{"formula": "anatase TiO₂ supercell of 12 formula units containing 4 P substituted for Ti and 1 Ti vacancy", "case": "relaxed to zero stress, lowest-energy configuration sampled, SG P1, axes as in ideal anatase, a ≤ b", "xc": "PBEsol on r²SCAN+rVV10 geometries", "remark": "this method missed its lab check; the anatase cell is partly reconstructed", "optical dielectric constant ε_opt (E ∥ a)": 4.83, "bb component of the electronic dielectric tensor": 4.82, "high-frequency relative permittivity parallel to the c axis": 4.58}
{"formula": "formation of Mo(PF₃)₅* and PF₃* from Mo(PF₃)₆* on molybdenum (110) precovered with CO at an areal density of 8.0 × 10¹⁴ cm⁻²", "case": "surface cell area 1.75 nm²", "xc": "harmonic transition-state theory on r²SCAN+rVV10//rev-vdW-DF2", "remark": "the same calculation in rev-vdW-DF2 missed its lab check on clean surfaces' barriers; may be too fast, as any rise to the separated fragments isn't counted", "log10(kf/s⁻¹) at 200 °C": -4.3, "log10(kf/s⁻¹) at 300 °C": -1.2, "log10(kf/s⁻¹) at 400 °C": 1.1, "decadic logarithm of the reactive sticking coefficient at 300 °C in the absence of blocking by the layer": -12.9}
{"formula": "RhAl", "sg": "Pm3̄m, no. 221", "case": "vacancy-mediated migration of Ga, Al-site substitutional–vacancy pair, vacancy also on the Al site", "xc": "optB86b-vdW on r²SCAN geometries", "remark": "not checked against measurements; activation energies built on it missed their lab check", "migration energy for three-dimensional diffusion [eV]": 1.99, "highest transition-state energy among the impurity hops, referenced to the ground-state impurity–vacancy complex [eV]": 1.64}
{"formula": "dissociation of adsorbed SiHCl into adsorbed SiH and Cl on Si/Ti-terminated C54 TiSi₂(131) (a < b < c setting)", "xc": "optB88-vdW//rev-vdW-DF2", "remark": "not checked against measurements", "ΔE of reaction with adsorbates at infinite separation [eV]": -0.69}
{"formula": "reaction IrF* → Ir* + F* on Si-terminated IrSi(011) (axes b < a < c) precovered with 5.1 F per nm²", "case": "surface cell area 1.57 nm²", "xc": "harmonic transition-state theory on optB88-vdW//rev-vdW-DF2", "remark": "the same calculation in rev-vdW-DF2 missed its lab check on clean surfaces' barriers; the surface itself rearranges; the layer rearranges into a higher form than its reference, and a lower one may exist; an adsorbed state may be short-lived", "log10 of the reverse rate constant in s⁻¹ at 300 °C, per site at unit coverages": 8.6}
{"formula": "C on O's site with added F near the interface of amorphous SiO2 on amorphous InGaZnO4", "case": "1.7 Å into the amorphous InGaZnO4 from interface 1", "xc": "HSE", "remark": "one site in one model; this method missed its lab check", "A_iso(C1̄3) at the site of maximum spin density, q = +2 [MHz]": 110.3}
{"formula": "CH₃CH(CH₃)OH* → CH₃CH(CH₂)OH* + H* on Ru(0001) precovered with 2.0 CH₂CHCHCH₂/nm²", "case": "surface cell area 1.02 nm²", "xc": "RPBE//rev-vdW-DF2", "change in transition-state energy from the clean surface, with both energies relative to the gas [eV]": 0.48}
{"formula": "4H-SiC", "sg": "P6₃mc, no. 186", "case": "Mg–C defect pair (MgSi–CSi), 4H, q = -2, C1 defect symmetry", "xc": "PBEsol at r²SCAN's lattice", "average distance between the defect C atom and 2 neighboring C atoms [Å]": 1.610}
{"formula": "c-In₂O₃", "case": "vacancy–vacancy defect pair (VO–VIn), In site type: 6 × O at mean 2.19 Å, spin polarization 1 μB at q = 0 and 0 μB at q = -1", "xc": "HISS", "remark": "one charge is never the lowest (negative U)", "mass-weighted displacement ΔQ between charge states 0 and -1 [amu^½ Å]": 3.40, "maximum atomic displacement between charge states 0 and -1 [Å]": 0.18}
{"formula": "β-Si3N4(0001) with 6.0 NH2 and 6.0 NH per nm²", "case": "band of the less bonded N-H stretch of hydrogen-bonded NH2 bonded to Hf and Si (one mode per cell) at the reacting site after the step N-H* + HfCl4 → N-HfCl3* + HCl, 1.5 nm² cell", "xc": "r²SCAN+rVV10", "remark": "not checked against measurements; the product may have lower forms", "infrared intensity I⊥ (per cell, field perpendicular to the surface plane) [km/mol]": 0.8}
{"formula": "O vacancy near the Al₂O₃/As-terminated GaAs(001) interface", "case": "interface 1 (upper GaAs(001), As-terminated, against Al₂O₃) + 4.7 Å into a-Al₂O₃, site with 2 bonded Al", "xc": "HSE", "remark": "one site in one model; one charge is only metastable; a lower structure may be missing; this method missed its lab check", "+2/0 trap level above the valence band edge of amorphous Al₂O₃ [eV]": 3.31, "thermodynamic transition level (+2/0), energy below the conduction band minimum of amorphous Al₂O₃ [eV]": 2.13}
{"formula": "Si₀.₅Ge₀.₅(100) with OH bonded to each dimer's Si and H bonded to its Ge, alternating from side to side along the dimer row", "case": "band of the symmetric Hf-Cl stretch of Cl bonded to Hf (one mode per cell) at the reacting site after the step O-H* + HfCl4 → O-HfCl3* + HCl, cell area 1.2 nm²", "xc": "r²SCAN+rVV10", "remark": "not checked against measurements; one random arrangement of the alloy; the product may have lower forms", "infrared intensity I⊥ (per cell, field perpendicular to the surface plane) [km/mol]": 2.4}
{"formula": "α-cristobalite SiO2(101) with 2.4 OSiMe3 and 2.4 OH per nm²", "case": "C atom (in a molecule with no bond to the surface; bonded to 3 H and C; one of 4 alike) of intact adsorbed Zr(NEtMe)4, coverage 0.61 per nm²", "xc": "r²SCAN ΔSCF on r²SCAN+rVV10 geometries", "remark": "its lab check passed, but had no case like this; one of several forms of this termination", "binding energy Eb of the carbon 1s level with respect to the vacuum level of the surface without adsorbates (calibrated to one measured line) [eV]": 289.49}
{"formula": "SiH₃ on tetragonal WSi₂(112), Si-terminated, precovered with CH₃ (4.8 nm⁻²)", "case": "surface cell area 1.24 nm²", "xc": "RPBE//rev-vdW-DF2", "remark": "the same calculation in rev-vdW-DF2 missed its lab check on clean surfaces; an adsorbed state may be short-lived", "change in adsorption energy relative to the clean surface (positive = weaker binding) [eV]": 1.25}
{"formula": "a-In–Ga–Zn–O with cation ratio In:Ga:Zn = 2:1:3", "case": "O atom (of a hydroxyl; neighbours Zn at 2.00 Å (which has 4 O), In at 2.16 Å (6 O), In at 2.29 Å (5 O); H at 1.010 Å; 1.01 Å from the defect) at interstitial H (charge -1; as a hydroxyl; nearest metals Zn at 2.5 Å, Zn at 2.6 Å, Zn at 2.6 Å, Ga at 2.7 Å and In at 2.7 Å)", "xc": "r²SCAN", "remark": "not checked against measurements; a learned potential made the glass; it may ionize in a larger cell; metals trap two of the electrons, and in HSE06 such forms are almost never as stable as charge +1; without the cell's charged background, about 0.2 eV higher per unit of positive charge; with the core hole its sign may differ", "initial-state O 1s core-level binding energy shift relative to the O average in the defect-free film [eV]": -0.04, "ΔEB(O 1s, initial state) with respect to the same site in the defect-free cell [eV]": -0.01}
{"formula": "hydroxylated alpha-phase Al₂O₃ (0001) with 15.3 × 10¹⁴ bridging OH groups per cm²", "case": "Nb atom (bonded to 5 Cl, and to O of the surface) of intact adsorbed NbCl5, adsorbate coverage of 0.73 per nm²", "xc": "PBEsol ΔSCF on r²SCAN+rVV10 geometries", "remark": "its lab check passed, but had no case like this; its calibration, in a metal, may not carry over; a bond of the surface opens; less sure, as electrons probably drifted into a level that the hole pulls down; less sure for a transition metal in a compound", "binding energy Eb of the niobium 3d5/2 level with respect to the vacuum level of the surface without adsorbates (calibrated to one measured line) [eV]": 211.43}
{"formula": "unsupported 6-cation-layer (001) slab cleaved from ferroelectric o-HfO₂ (Pca21)", "case": "polar axis c, 1×2 cell, with 2 × (OH⁻ added on the positive face and H⁺ added on the negative face), doped with 2 N for O and 1 O vacancy per 52 Å² cell, dopants in the outermost cation layer at the polarization's negative face", "xc": "one-shot HSE06 on r²SCAN+rVV10 orbitals and geometries", "remark": "not checked against measurements; sensitive to the arrangement of H; the k-mesh can miss a band edge", "ionization energy (IE) of the surface toward which the polarization points [eV]": 7.20, "ionization energy (IE) at the face with negative polarization charge [eV]": 7.30, "P+ surface electron affinity [eV]": 2.24, "electron affinity of the negative polar surface [eV]": 2.35, "calculated VBM–CBM gap (counting any surface states) [eV]": 4.95}
{"formula": "Ru_Co at the Si-terminated CoSi₂(111)/Si-terminated 3C-SiC(111) coincidence interface", "case": "areal solute density 1/1.10 nm⁻², commensurate 9:13 surface cells, θ = 13.9°, ε(SiC) = 1.5%, 1.5%", "xc": "r²SCAN", "remark": "not checked against measurements; an idealized interface, with no sites tried inside the SiC", "segregation energy at the most stable site, relative to a substitutional site in bulk CoSi₂ (negative = favorable segregation) [eV]": -0.78}
{"formula": "O vacancy with added 2 H near the interface of SiO2 on Si(001) (model 3)", "case": "0.4 angstroms inside the SiO₂ (amorphous) from interface 1", "xc": "r²SCAN", "remark": "one site in one model; not checked against measurements", "binding energy of 2 H relative to free atoms (positive = bound), in charge state +2 before and after [eV]": 6.35, "binding energy of 2 H relative to free atoms (positive = bound), in charge state 0 before and after [eV]": 5.19, "binding energy of 2 H atoms with respect to free atoms, positive for bound, Fermi level at the Si valence-band edge [eV]": 5.19, "energy released on binding 2 free H atoms, EF at mid-gap of Si [eV]": 5.19, "binding energy w.r.t. 2 gas-phase H atoms (positive when bound), Fermi level at the conduction band edge of Si [eV]": 5.19}
{"formula": "formation of W(GeH₂F)F₅ from WF₆ and GeH₂ via gas-phase insertion", "xc": "CCSD(T)//ωB97X-D3(BJ)", "remark": "the same calculation in ωB97M-V missed its lab check on transition metals' reaction enthalpies", "reaction enthalpy ΔHr (298 K) [kJ/mol]": -71.0}
{"formula": "thermal ALD of Ir on Ir(100) from Ir(acac)3, then O3", "case": "doses: 10 Pa for 2 s then 100 Pa for 10 s, with 5 s purges, acac: acetylacetonate", "xc": "a mean-field microkinetic model on r²SCAN+rVV10//rev-vdW-DF2 (worse than guessing on published processes)", "remark": "this model missed its lab check; the model has no sink for the precursor's carbon, so any that stays limits growth; saturation is unsure, as dense layers rebuild the surface; no growth of Ir, with solid IrO2 favoured; that may be false, as this functional puts deposition too far uphill", "net growth per cycle of iridium at a deposition temperature of 100 °C [atoms/nm²]": 0.00}
{"formula": "wurtzite GaN", "sg": "P63mc", "case": "Ge on Ga's site next to Sc on Ga's site, charge +1, atom: Sc with 4 N at 2.05 to 2.10 Å, part of the defect", "xc": "r²SCAN ΔSCF", "remark": "such values missed their lab check, which had only other elements", "ΔEB(Sc 2p) relative to Sc_Ga (q = 0) [eV]": 0.51, "Sc 2p BE shift due to initial-state effects, relative to the Sc-on-Ga defect at q = 0 [eV]": 0.52, "Sc 2p XPS shift due to final-state effects (referenced to scandium substituting for gallium in the 0 charge state) [eV]": -0.01}
{"formula": "gaseous ScCl3(PMe3)", "case": "name: trichloro(trimethylphosphine)scandium", "xc": "binary-encounter-Bethe (BEB) theory on Hartree-Fock orbitals with an ωB97M-V threshold", "remark": "not checked against measurements", "total electron ionization cross section at 12 eV [Å²]": 0.315, "total electron ionization cross section at 15 eV [Å²]": 2.95, "total electron ionization cross section at 20 eV [Å²]": 8.58, "total electron ionization cross section at 30 eV [Å²]": 16.4, "total electron ionization cross section at 50 eV [Å²]": 22.6, "total electron ionization cross section at 70 eV [Å²]": 23.8}
{"formula": "the gas-phase dissociation FeF(CO)3 → Fe(CO)3 + F", "xc": "CCSD(T)//ωB97X-D3(BJ)", "remark": "not checked against measurements; some of this molecule's thresholds have a large triples correction; a ground state's spin is unsure; spin-contaminated", "BDE at 0 K [eV]": 4.46}